At the DFT-LDA level, an isolated sheet of InGaTe2 (P3m1, trigonal) (2L) (remark: doubtful) shows a CBM depth below vacuum of 4.4 eV. According to DFT (PBEsol), Sc5Bi4Te (I4/mmm, tetragonal) has a D(E) averaged from about 0.4 eV below to about 0.4 eV above E_F of 0.347 states/eV per atom. According to DFT-LDA, CuSbTe (Pnma, orthorhombic) (remark: doubtful: it includes the strain energy of another functional's geometry) has a ΔH_f of 0.0 eV/atom. According to r2SCAN meta-GGA, a neutral Nb-on-Mo antisite in Nb6MoSn (Pm-3) (32-atom cell) has a mean radial displacement of the defect's first coordination shell (positive outward) of 0.025 angstrom and a maximum host-atom displacement Δr_max of 0.025 angstrom.